Simulation summary

Ta(CH<sub>3</sub>)(NH<sub>2</sub>)Cl<sub>2</sub>* + H* → Ta(NH<sub>2</sub>)Cl<sub>2</sub>* + CH<sub>4</sub>* on the N-terminated ε-TaN(10-11) surface was studied in harmonic transition-state theory on r2SCAN+rVV10//rev-vdW-DF2 (remark: the same calculation in rev-vdW-DF2 missed its lab check on barriers; a lower path, on which other bonds change too, may exist; a much lower path may exist), where its base-10 logarithm of the per-site forward rate constant in s⁻¹ at 200 °C and unit coverages equals -6.3, its base-10 logarithm of the per-site forward rate constant in s⁻¹ at 300 °C and unit coverages equals -2.7, its base-10 logarithm of the per-site forward rate constant in s⁻¹ at 400 °C and unit coverages equals -0.3 and its log10 k<sub>b</sub> (s⁻¹ per site, unit coverages) at 300 °C equals 0.7.

Within r2SCAN+rVV10, the reaction Si-CH3 + H2O → Si-OH + CH4 of one molecule with one Si-CH3 bond in hydrogenated amorphous silicon carbide (SiC:H) with 42% H (modelled as Si40C44H60) (at one 1.89 Å bond picked as typical, with the attacked Si bonded to 4 C, and the leaving C to 3 H and 1 Si at angles of 104°, 109° and 122° to the bond) (remark: barely checked against measurements; the glass is a bond-switching model; probably about 0.2 eV too low, to judge by coupled cluster on molecules) is found to have an energy of the transition state with respect to the separated reactants (free molecule and glass) of 1.98 eV and an activation energy E<sub>a</sub> from the lowest-energy pre-reaction state at the bond of 2.41 eV.

Within detailed balance with unit sticking on optB88-vdW//rev-vdW-DF2, Al(N(CH3)2)(CH3)2 adsorbed on Mo(111) (remark: the same calculation in rev-vdW-DF2 missed its lab check on binding energies) is found to have a log₁₀ of the desorption rate coefficient in s⁻¹ at 200 °C of -16.7, a log₁₀ of the desorption rate coefficient in s⁻¹ at 300 °C of -10.4 and a log₁₀ of the desorption rate coefficient in s⁻¹ at 400 °C of -6.0.

Within ωB97M-V//r2SCAN+rVV10, the reaction C5HF6O2* + H* → Hhfac at a full inhibitor layer of hexafluoroacetylacetone (enol) (bound by Hhfac + NH2* → C5HO2F6* + NH3; 1.7 per nm²) on amorphous Si3N4 with 4.3 NH2 and 4.3 NH per nm² (1.16 nm² cell) (remark: r2SCAN+rVV10 missed its lab check on layers' densities and losses; its edge-sharing tetrahedra may be unusually reactive; one patch of a glass that a learned potential made; the slab has a lower form) is found to have an activation barrier of 3.95 eV, a ΔE<sub>rxn</sub> to the adsorbed products of 3.51 eV, an E<sub>rxn</sub>, separated final state of 4.38 eV and an energy of desorption of the volatile product of 0.87 eV.

the reaction Hf(N(CH3)2)(NH2)* → Hf(N(CH3)2)(NH)* + H* on Hf/N-terminated HfN(100) was studied in harmonic transition-state theory on optB88-vdW//rev-vdW-DF2 (remark: the same calculation in rev-vdW-DF2 missed its lab check on barriers; the program warned about an electronic state; the barrier may be too low, as DFT didn't follow the whole path), where its log10(k<sub>f</sub>/s⁻¹) at 200 °C equals 5.3, its log10(k<sub>f</sub>/s⁻¹) at 300 °C equals 6.6, its log10(k<sub>f</sub>/s⁻¹) at 400 °C equals 7.6 and its log10 k<sub>b</sub> (s⁻¹ per site, unit coverages) at 300 °C equals 1.5.

adsorbed N atom on NH-precovered Rh(111), NH precoverage 6.0 × 10¹⁴ cm⁻² (1.01 nm² cell) was studied in rev-vdW-DF2 (remark: the layer rearranges into a higher form than its reference, and a lower one may exist), where its minimum bond length from adsorbed-species nitrogen to surface rhodium equals 1.88 angstrom.

Within HSE06-D3(BJ)//r2SCAN+rVV10, the reaction OMe* + aniline → NHPh* + MeOH on OCH<sub>3</sub>-terminated α-cristobalite SiO<sub>2</sub>(101) (4.9 OCH<sub>3</sub>/nm²) (1.63 nm² cell) (remark: r2SCAN+rVV10 missed its lab check on barriers) is found to have a surface reaction barrier starting from the adsorbed state of 2.06 eV and a transition-state energy relative to the separated reactants of 1.40 eV.

An O atom (bonded to 1 In, 1 Ga and 1 Zn; 3.21 Å from the defect) at an O vacancy holding one H (charge -1; as H on metal; the missing O was bonded to 1 In and 2 Ga; nearest metals Ga at 1.6 Å, Ga at 1.8 Å, In at 2.3 Å, Zn at 3.2 Å and Zn at 3.2 Å) in low-density amorphous structure of InGaZnO<sub>4</sub> at 4.75 grams per cubic centimetre was studied in r²SCAN (remark: such values missed their lab check; a learned potential made the glass; metals trap two of the electrons, and in HSE06 such forms are almost never as stable as charge +1), where its ¹⁷O quadrupole coupling constant (C_Q) equals 5.30 MHz and its η (EFG) equals 0.50.

Within rev-vdW-DF2, SiH3I adsorbed on Si/Ti-terminated C54-TiSi2(131) (axes a < b < c) (remark: some starts fell apart, so it may be short-lived) is found to have a change in zero-point energy upon adsorption of 0 eV, a Bader net charge Q<sub>ads</sub> of -0.75 e, a work function change upon adsorption at one adsorbate per 1.11 nm² of 0.29 eV and a largest harmonic frequency of the adsorbed species of 2130 cm-1.

a cluster of 6 Pt atoms on the bare AlN(10-10) surface (lowest form found, unreacted with the surface) was studied in rev-vdW-DF2 (remark: the same calculation in r2SCAN+rVV10 missed its lab check; a larger cell may hold a lower, longer shape), where its per-atom dissociation energy of the supported cluster into isolated adatoms equals 0.83 eV, its E_(N−1) + E<sub>1</sub> − E<sub>N</sub> (adsorbed clusters and isolated adatom) equals 1.30 eV, its ΔE per atom relative to bulk metal equals 0.86 eV, its energy to split into supported clusters of 4 and 2 atoms equals 1.99 eV and its energy to split into supported clusters of 3 and 3 atoms equals 2.15 eV.

Within r2SCAN+rVV10, polar orthorhombic (Pca2_1) Hf<sub>0.5</sub>Zr<sub>0.5</sub>O<sub>2</sub>, La on 6.25% of cation sites, Sc on 6.25% of cation sites, compensating O vacancies on 3.12% of O sites (stress-free, one quasi-random Hf14Zr14La2Sc2O62 cell, lowest unconstrained path found for polarization reversal in 32 formula units) (remark: the polar phase is strongly distorted) is found to have a volume per cation at the transition state of 34.37 Å3 and a calculated E<sub>gap</sub> (at the transition state) of 3.67 eV.

Within RPBE//rev-vdW-DF2, Cp adsorbed on Si-terminated NbSi2(10-12) (remark: the same calculation in rev-vdW-DF2 missed its lab check) is found to have an E<sub>form</sub> using CH<sub>4</sub> gas and H<sub>2</sub> gas as references of 6.54 eV.

Within HSE06 on r2SCAN geometries, an In atom (neighbours O at 2.08, 2.19, 2.20, 2.21 and 2.25 Å; nearest metal Zn at 3.01 Å; 5.06 Å from the defect) at an O vacancy (charge +1; the missing O was bonded to 2 In and 1 Ga; nearest metals In at 1.9 Å, In at 2.0 Å, Ga at 2.8 Å, In at 3.2 Å and In at 4.0 Å) in amorphous In-Ga-Zn oxide (In:Ga:Zn = 4:1:1) (remark: not checked against measurements; a learned potential made the glass; it may ionize in a larger cell; this method's Ga and In couplings were 30 to 70% too small in two measured radicals; the isotropic part lacks core polarization; this form is never the stable one in HSE06) is found to have an isotropic part of the ¹¹⁵In hyperfine tensor of 78.5 MHz, a principal value of A(¹¹⁵In) with the smallest magnitude of 77.3 MHz, a principal ¹¹⁵In hyperfine coupling constant of intermediate magnitude of 77.5 MHz and a ¹¹⁵In hyperfine interaction along the principal axis of strongest coupling of 80.8 MHz.

Within harmonic transition-state theory on r2SCAN+rVV10//rev-vdW-DF2, conversion of surface-bound cyclo[CCHCHCHCH] to cyclo[CCCHCHCH] by O adatoms, with OH* as co-product, on Ru(10-11) (remark: the same calculation in rev-vdW-DF2 missed its lab check on barriers) is found to have a base-10 logarithm of the per-site forward rate constant in s⁻¹ at 200 °C and unit coverages of -3.0, a base-10 logarithm of the per-site forward rate constant in s⁻¹ at 300 °C and unit coverages of -0.2, a base-10 logarithm of the per-site forward rate constant in s⁻¹ at 400 °C and unit coverages of 1.8 and a log10 k<sub>b</sub> (s⁻¹ per site, unit coverages) at 300 °C of 3.5.

cyclo-CH<sub>2</sub>CH<sub>2</sub>CH<sub>2</sub>CHCH adsorbed on the Co/Si-terminated CoSi<sub>2</sub>(110) surface was studied in r2SCAN+rVV10//rev-vdW-DF2 (remark: the same calculation in rev-vdW-DF2 missed its lab check), where its chemisorption or physisorption energy (negative if bound) equals -1.55 eV and its E<sub>form</sub> using CH<sub>4</sub> gas and H<sub>2</sub> gas as references equals 3.88 eV.

H3SiNMe2 adsorbed on the clean Ni(111) surface (coverage 1.20 per nm², reacted: split into SiC2H8N (on Ni) and H (on Ni), 1 Si-H bond opened) was studied in r2SCAN+rVV10 (remark: this method missed its lab check), where its E<sub>ads</sub> for reactive adsorption from the gas phase (negative if exothermic) equals -2.94 eV.

An ordered monolayer of the alkene C10H20 (Si-H* + R-CH=CH2 → Si-CH2CH2R*, R = octyl) on 2×1 reconstruction of Si(100) with one H at each end of every dimer (3.38 molecules per nm², 2 per cell) was studied in optB88-vdW on rev-vdW-DF2 geometries (remark: this kind of calculation missed its lab check; such changes were mostly too negative), where its coating-induced vacuum level shift without band bending equals -0.71 eV.

Within CCSD(T)//ωB97X-D3(BJ), the gas-phase dissociative electron attachment e⁻ + Te(SiMe3)2 → Te(SiMe3)⁻ + SiMe3 (remark: not checked against measurements) is found to have a thermochemical reaction threshold ΔE(0 K) of 0.72 eV.

the gas-phase dissociation TiCl2(OMe)2⁻ → TiCl(OMe)2 + Cl⁻ was studied in ωB97M-V//ωB97X-D3(BJ) (remark: not checked against measurements), where its 0 K dissociation energy equals 2.21 eV.

Within B3LYP-D4/C-PCM with 12 explicit outer waters, aqueous [WO2(O2)(OH)]⁻ (roughly trigonal bipyramidal, singlet, ligand bound by 2 O; ligand, in any protonation state: peroxide) is found to have an average distance from tungsten to the oxygen donor atoms of the ligand of 1.971 angstrom, a ⟨r(W–O<sub>oxo</sub>)⟩ of 1.757 angstrom, an average tungsten–hydroxide bond distance of 1.893 angstrom, a number of solute–outer water hydrogen bonds with the solute as donor of 1 and a n<sub>HB</sub> accepted from outer-shell waters of 6.

Within r2SCAN ΔSCF on r2SCAN+rVV10 geometries, a surface O atom (bonded to 3 Ti, and to B of the adsorbate; 0.2 Å above the adsorbate-free surface's top heavy atom) beside intact adsorbed BCl3 on fully oxygen-covered TiN(111), with the O adatoms extending the N sublattice and a third of them carrying H (coverage 1.08 per nm²) (remark: its lab check passed, but had no case like this; an idealized termination) is found to have an O 1s binding energy (referenced to the Fermi level, calibrated to one measured line) of 531.73 eV.

Within transition-state theory on rev-vdW-DF2//r2SCAN+rVV10, 3-hexyne adsorbed on bare Cu(111) (0.88 nm² cell) (remark: this method missed its lab check on desorption) is found to have an activation energy for molecular desorption from the Arrhenius equation at 250 °C of 1.37 eV, a log10 of the rate coefficient for molecular desorption in s⁻¹ at 150 °C of 2.3, a log10 of the rate coefficient for molecular desorption in s⁻¹ at 250 °C of 5.4, a log10 of the rate coefficient for molecular desorption in s⁻¹ at 350 °C of 7.5 and a log10 of the rate coefficient for molecular desorption in s⁻¹ at 450 °C of 9.0.

(Ca, Ti)-codoped w-Al<sub>0.75</sub>Sc<sub>0.25</sub>N with Ca on 8.33% and Ti on 8.33% of cation sites (stress-free, one quasi-random Al28Sc12Ti4Ca4N48 cell, single domain) was studied in HSE06 (remark: the same calculation in r2SCAN+rVV10 missed its lab check), where its piezoelectric coefficient d<sub>33</sub> equals 21.3 pm/V, its piezoelectric coefficient d<sub>31</sub> equals -7.7 pm/V, its piezoelectric coefficient d<sub>15</sub> equals -2.6 pm/V and its effective d33,f of a film clamped by its substrate, along c equals 11.67 pm/V.

NbRu (P4/mmm) (r2SCAN structure) was studied in PBEsol (remark: the lattice has imaginary phonons at 295 K in one or more functionals), where its resistivity–mean free path product for transport along a, constant-λ approximation equals 5.65 ×10⁻¹⁶ Ω m², its ρ₀λ product along c (constant mean free path approximation) equals 4.68 ×10⁻¹⁶ Ω m² and its ρ×λ figure of merit (constant mean free path, from the isotropic average of the conductivity tensor) equals 5.28 ×10⁻¹⁶ Ω m².